DFT results

According to TASK, C<sub>10</sub>H<sub>4</sub>Br<sub>2</sub>N<sub>4</sub>S<sub>4</sub> (#14) (at 3 GPa) has an electron effective mass of 1.64 m_e.

According to PBEsol, Cu2HgSiS2TeSe (P1) (-4.5% biaxial strain in the (001) plane, other dimensions held) has an electron effective mass of 0.13 m_e.

At the r²SCAN+D3(BJ) level, C<sub>6</sub>H<sub>10</sub>F<sub>6</sub>N<sub>2</sub>Si (#13) shows an electron effective mass of 2.43 m_e.

At the PBEsol level, Zn<sub>3</sub>P<sub>2</sub>O<sub>8</sub> (#2) shows an electron effective mass of 0.42 m_e.

At the r²SCAN+rVV10 level, AlB<sub>2</sub>N<sub>3</sub> (#12) (at 0.5 GPa) (remark: doubtful) shows an electron effective mass of 0.67 m_e.

At the HSE06 level, Rb<sub>3</sub>TaSe<sub>4</sub> (#217) shows an electron effective mass of 0.86 m_e.

According to PBEsol, CsPbCl3 (Pm-3m) (on the lattice of CsPbBr3) has an electron effective mass of 0.31 m_e.

According to PBEsol, K<sub>2</sub>Al<sub>2</sub>S<sub>3</sub>Te (#5) (on the lattice of Ag2Al2S3Te) has an electron effective mass of 0.52 m_e.

At the PBEsol level, PbSiO3 (Pm-3m) shows an electron effective mass of 0.30 m_e.

At the HSE06 level, B<sub>7</sub>As<sub>3</sub>Sb<sub>4</sub> (#146) (-1.2% biaxial strain in the (0001) plane) shows an electron effective mass of 0.29 m_e.

At the r²SCAN+D3(BJ)-ATM level, C6H4INO2 (P-1) (at 1.5 GPa) shows an electron effective mass of 2.89 m_e.

According to r2SCAN, LiTaF<sub>6</sub> (#132) has an electron effective mass of 3.59 m_e.

According to HSE06, Ba2LaNbO6 (C2/m) has an electron effective mass of 0.74 m_e.

At the TPSS level, Ba<sub>2</sub>PbTe<sub>3</sub> (#164) (+2% biaxial strain in the (0001) plane, other dimensions held) shows an electron effective mass of 0.27 m_e.

At the r2SCAN level, CsK<sub>2</sub>Au<sub>3</sub>Sb<sub>2</sub> (#166) shows an electron effective mass of 0.26 m_e.

At the PBEsol level, Hg<sub>2</sub>SiSe<sub>4</sub> (#121) shows an electron effective mass of 0.11 m_e.

At the PBEsol level, Sr3Al2O6 (I4/mmm) (+2.4% biaxial strain in the (100) plane) shows an electron effective mass of 0.52 m_e.

At the PBEsol level, BaScAgSe3 (P21/m) (-0.8% biaxial strain in the (001) plane) shows an electron effective mass of 0.48 m_e.

At the mTASK level, CsZnP (#187) (-2.4% uniaxial strain along [1-100]) shows an electron effective mass of 0.38 m_e.

At the r²SCAN+D3(BJ) level, C<sub>2</sub>H<sub>7</sub>N<sub>3</sub>O<sub>2</sub> (#2) (at 2 GPa) shows an electron effective mass of 2.90 m_e.

According to LDA, C<sub>10</sub>H<sub>12</sub>N<sub>4</sub>O<sub>5</sub>Te (#1) (remark: doubtful) has an electron effective mass of 3.27 m_e.

At the WC level, SrY2Se4 (P2/m) shows an electron effective mass of 0.39 m_e.

According to LDA, Li<sub>5</sub>PO<sub>5</sub> (#12) has an electron effective mass of 0.77 m_e.

At the rev-vdW-DF2 level, CrSCl (#59) (-1% biaxial strain in the (001) plane) shows an electron effective mass of 0.40 m_e.